Calculated properties

| formula | space group | system | method | remark | result |
|---|---|---|---|---|---|
| ordered Hf0.5Zr0.5O2 | Pc | La replacing Zr adjacent to F replacing O (La_{Zr}–F_{O}), polar orthorhombic phase, Hf and Zr in alternate (001) planes, charge -1, spin 1/2, on the O site with 1 Hf and 2 Zr at a mean 2.11 Å, about C1 symmetry, nucleus: Zr with 7 O at 2.07 to 2.22 Å, 3.3 Å from the atom with the most spin | HSE | not checked against measurements; this charge is never the stable one; the sign means little, as η is near 1 | quadrupole coupling eQVzz/h of ⁹¹Zr -10.8 MHz; field-gradient asymmetry η 0.96 |
| monoclinic ZrO2 | - | Y replacing Zr adjacent to Cl replacing O (Y_{Zr}–Cl_{O}), charge +1, spin 1/2, on the O site with 3 Zr at a mean 2.09 Å, about C1 symmetry, nucleus: Zr with 6 O at 2.02 to 2.30 Å and 1 Cl at 2.47 Å, 2.3 Å from the atom with the most spin | HSE | this charge is never the stable one | quadrupole coupling eQVzz/h of ⁹¹Zr 52.7 MHz; field-gradient asymmetry η 0.80; net spin on the atom (in its Voronoi cell) -0.008 electrons; net s spin on the atom (in its PAW sphere) -0.001 electrons; net d spin on the atom (in its PAW sphere) -0.005 electrons |